Calculated properties

We ran r²SCAN+U+rVV10 on nickel niobate (P4$_2$/mnm) and found that its mass per unit volume is 5.59 g/cm^3 and its ΔE vs. competing phases is 32 meV atom⁻¹.

When the (10-14) surface of YScS2 (R-3m) is calculated with DFT-r2SCAN, the surface formation energy is 0.6 J/m².